DFT results

When a Fe-for-Si substitution (Fe_Si) in Nb5Si3 (P63/mcm, #193) (1 of 12 replaced) is calculated with PET-OMat-S (machine-learned potential), the substitution energy is 1.63 eV.
We ran DFT-r2SCAN on an In-for-Mg substitution (In_Mg) in Mg2Pd8Zn (Cmmm, #65) (1 of 6 replaced) and found that its substitution energy is -0.01 eV.
When Ag3Br4Cl (Cm) is calculated with PET-OMat-S (machine-learned potential), the shear modulus (Hill average) is 5.75 GPa, the Young's modulus (Hill average) is 14.74 GPa, the highest zone-centre vibration of the computed cell is 215.9 cm⁻¹, the energy of mixing from Ag3Cl5 and Ag3Br5 in the C2/m structure is 1.400 meV/atom, the Poisson's ratio (Hill average) is 0.281 and the longitudinal speed of sound in a polycrystal is 2.010 km/s.
We ran DFT-r2SCAN on BaCaLa2Rh (P2/m) and found that its lattice constant a is 5.639 Å, its lattice constant b is 5.638 Å and its lattice constant c is 6.074 Å.